HSE06 run on Ag2ZnGeTe2Se2 (P1, #1) finished: computed minimum direct band gap = 1.08 eV, computed band gap with SOC = 0.96 eV
r²SCAN run on MoOsBe (Ima2, #46) finished: density = 13.35 g/cm3, formation energy ΔE_cp relative to the most competing phases = -39 meV atom⁻¹, E_coh = 6.09 eV/atom, DOS at E_F = 0.58 per eV per atom
r2SCANh run on NaCu11(PO4)4 (Cm, #8), spin-unpolarized finished: volume = 12 Å³/atom
r2SCAN with spin-orbit coupling run on Aurivillius-phase SrBi2Ta2O9 (Cmc21) finished: r²SCAN band gap including spin–orbit coupling = 2.96 eV; vs experiment: band gap 3.94 eV (photoconductivity)
r2SCAN+rVV10 run on SiTe (P-3m1), (0001) surface finished: surface energy = 0.1 J/m²
r²SCAN run on lanthanum copper oxysulfide (P4/nmm, #129) finished: shear modulus of elasticity = 43 GPa, elastic modulus (E) = 112 GPa
r²SCAN run on LuPt2Si (Pnma, #62), (110) face finished: surface energy = 1.6 J/m²
r2SCAN+rVV10 run on TbGeBi (Cmcm, #63), (021) face finished: work function φ = 4.5 eV
r²SCAN run on In8Cr(PF6)7F6 (P1, #1) finished: shear modulus of elasticity = 4 GPa, elastic modulus (E) = 12 GPa
r²SCAN run on Tl4Bi (R-3m, #166) finished: net spin moment = 0.0 Bohr magnetons per atom
HSE06 run on SrBiFeTiO6 (R3) finished: computed band gap = 3.7 eV
r2SCAN+U, at the ground state's structure run on Ba5(BO3)3(CN) (C222_1, #20) finished: estimated depth of the Ce³⁺ 5d level below the conduction band edge = 0.90 eV
r²SCAN run on BaMg6Si2 (P4/mmm, #123), (001) face finished: work function φ = 2.0 eV
r2SCAN+rVV10 run on La4In2N (I4/mmm, #139) finished: shear modulus of elasticity = 19 GPa, elastic modulus (E) = 52 GPa
r²SCAN run on Fe11Ru5 (P4/mmm, #123), (210) face finished: surface energy = 2.7 J/m²
the study of doping limits (r2SCAN, against HSE06's band edges) run on Bi2P4O13 (C2/c) finished: depth of the n-type pinning level below the bottom of the conduction band = 1.43 eV